Simulation summary

| Formula | Case | Functional | Remark | Intrinsic activation energy (relative to the adsorbed reactant) [eV] | E_TS − E_separated reactants [eV] | Activation energy of the reverse reaction, measured from the adsorbed products [eV] | E_a,overall (largest rise from any state to a later one, incl. desorption) [eV] |
|---|---|---|---|---|---|---|---|
| alpha-cristobalite SiO₂ (101) surface bearing 4.9 F per square nanometre | ligand transfer F* + SiF2Cl2 → Cl* + SiF3Cl, which hands Cl to a top Si atom (originally bonded to 3 O and 1 F), in-plane supercell area: 1.63 nm2 | ωB97M-V//r2SCAN+rVV10 with a CCSD(T) cluster correction | r2SCAN+rVV10 missed its lab check on barriers | 2.19 | 1.85 | 2.08 | 2.19 |